First-principles data

## monoclinic VO [C2/m, No. 12]
DFT (r2SCAN) results
ρ_calc: 5.71 g/cm3
cohesion energy: 5.97 eV/atom
expt.: VO (Fm-3m): cohesive energy = 1195 kJ/mol (heats of formation); VO (rock-salt, Fm-3m): density = 5.758 g/cm³ (287 K)

## hexagonal Cs2HgPb [P6_3/mmc, No. 194]
r²SCAN+rVV10 results
ρ_calc: 6.37 g/cm3
formation energy ΔEcp relative to the most competing phases: 69 meV atom⁻¹
cohesion energy: 1.61 eV/atom
electronic density of states at the Fermi level N(EF): 0.15 per eV per atom

## triclinic CaV5O11 [P-1, No. 2]
DFT (r2SCAN) results
ρ_calc: 3.81 g/cm3
formation energy ΔEcp relative to the most competing phases: 85 meV atom⁻¹
cohesion energy: 6.02 eV/atom

## orthorhombic BiReO4(TeO3) [Pmn2_1, No. 31]
DFT (r2SCAN) results
ρ_calc: 5.96 g/cm3
cohesion energy: 4.63 eV/atom

## cubic TiVRu2 [Fm-3m, No. 225]
DFT (PBEsol) results
ρ_calc: 9.19 g/cm3
electronic density of states at the Fermi level N(EF): 0.93 per eV per atom

## monoclinic NiCrO(PO4) [C2/c, No. 15]
DFT (r2SCAN) results
ρ_calc: 4.34 g/cm3
formation energy ΔEcp relative to the most competing phases: -24 meV atom⁻¹
cohesion energy: 5.37 eV/atom

## Zr5Sn3C [P63/mcm]
DFT (PBE) results
ρ_calc: 7.47 g/cm3
formation energy ΔEcp relative to the most competing phases: -13 meV atom⁻¹
cohesion energy: 6.06 eV/atom
electronic density of states at the Fermi level N(EF): 0.71 per eV per atom

## K2NiF4-type Ca2GeO4 [I4/mmm, No. 139]
DFT (r2SCAN) results
ρ_calc: 4.42 g/cm3
formation energy ΔEcp relative to the most competing phases: 99 meV atom⁻¹
cohesion energy: 5.48 eV/atom
expt.: density = 4.42 g/cm³ (K2NiF4 type, 298 K, X-ray density, X-ray powder diffraction)

## orthorhombic HfSCl [Pmmn, No. 59]
HSE06+D3 results
ρ_calc: 6.56 g/cm3

## orthorhombic Cs2PdAs2 [Cmcm, No. 63]
DFT (r2SCAN) results
ρ_calc: 5.04 g/cm3
formation energy ΔEcp relative to the most competing phases: -81 meV atom⁻¹
cohesion energy: 2.89 eV/atom

## CdCl2-type CoCl2
r²SCAN+rVV10 results
ρ_calc: 3.22 g/cm3
formation energy ΔEcp relative to the most competing phases: 17 meV atom⁻¹
cohesion energy: 3.59 eV/atom
expt.: density = 3.36 g/cm³ (hexagonal, 298 K), cohesive energy = 3.42 eV per atom (heats of formation)

## hexagonal Sr3FeN3 [P6_3/m, No. 176]
DFT (r2SCAN) results
ρ_calc: 4.52 g/cm3
formation energy ΔEcp relative to the most competing phases: -39 meV atom⁻¹
cohesion energy: 4.29 eV/atom
electronic density of states at the Fermi level N(EF): 0.03 per eV per atom

## half-Heusler TiIrSb [F-43m, No. 216]
DFT (r2SCAN) results
ρ_calc: 10.40 g/cm3
formation energy ΔEcp relative to the most competing phases: -230 meV atom⁻¹
cohesion energy: 5.72 eV/atom

## SrCu2O2 [I41/amd]
DFT (r2SCAN) results
ρ_calc: 5.61 g/cm3
formation energy ΔEcp relative to the most competing phases: 22 meV atom⁻¹
cohesion energy: 4.58 eV/atom
expt.: density = 5.54 g/cm³ (single crystal, X-ray density, X-ray diffraction)

## tetragonal CrClF2 [P4_2/mnm, No. 136]
r²SCAN+U results
ρ_calc: 3.66 g/cm3
formation energy ΔEcp relative to the most competing phases: 65 meV atom⁻¹

## tetragonal CsLi2CuS2 [I4/mmm, No. 139]
r²SCAN+rVV10 results
ρ_calc: 3.42 g/cm3
formation energy ΔEcp relative to the most competing phases: 51 meV atom⁻¹
cohesion energy: 3.53 eV/atom